HSEsol predicts that a neutral Cd vacancy in a sheet of CdCl2 (under +0.8% of biaxial strain in its plane, 36-atom cell) has an EA of 8.58 eV.
PBE predicts that Pt3ZnS4O2 (space group Amm2) has a formation energy of -0.39 eV/atom.